clean Ge(001)-(2×1) surface, reaction SiH2Br2(g) → SiH2Br* + Br* (dissociative adsorption; the two halves go to facing atoms of two dimer rows) at whichever two nearby dimer atoms give the lowest path (bare Ge and bare Ge), 2.56 nm² simulation cell; HSE06-D3(BJ)//r2SCAN+rVV10 (remark: not checked against measurements); E$_{ads}$ before reaction (negative = bound): -0.74 eV; reaction energy with the separated reactants as the zero of energy, to the product: -1.69 eV; E$_{rxn}$ at the most stable site found (product vs. separated reactants): -1.84 eV
hydroxylated α-cristobalite SiO$_2$(101) with 4.9 single silanols per nm², reaction O-Cu(dmap)* + H2 → O-CuH* + Hdmap (co-reactant's ligand exchange; following O-H* + Cu(dmap)2 → O-Cu(dmap)* + Hdmap; the grafted Cu is bonded to one O and one OH of the surface; dmap = 1-dimethylamino-2-propoxo), 1.63 nm² simulation cell; RPBE//r2SCAN+rVV10 (remark: not checked against measurements; the reference surface relaxed to a lower form); E$_{ads}$ before reaction (negative = bound): 0.03 eV; reaction energy from separated reactants to separated products: 0.85 eV; energy of reaction from isolated reactants to adsorbed products, before any product desorbs: 0.53 eV; desorption energy of the gaseous product: 0.32 eV
otherwise hydrogen-terminated Si(001) 2x1 surface, reaction Si(SiH3)4(g) → Si(SiH3)3* + SiH3* (dissociative adsorption) at neighbouring atoms of two dimers in one row (bare Si and bare Si), 2.36 nm² simulation cell; RPBE//r2SCAN+rVV10 (remark: not checked against measurements); E$_{ads}$ before reaction (negative = bound): 0.47 eV; reaction energy with the separated reactants as the zero of energy, to the product: -1.40 eV
adsorbate-free GaAs(001) with the c(4×4)α structure, reaction In(CH3)3(g) → In(CH3)2* + CH3* (dissociative adsorption; In(CH3)2 goes to the As atom and CH3 to the Ga atom) at the two atoms of one dimer (bare Ga and bare As), middle dimer in its block, cell area 1.28 nm²; rev-vdW-DF2//r2SCAN+rVV10 (remark: not checked against measurements); E$_{ads}$ before reaction (negative = bound): -0.50 eV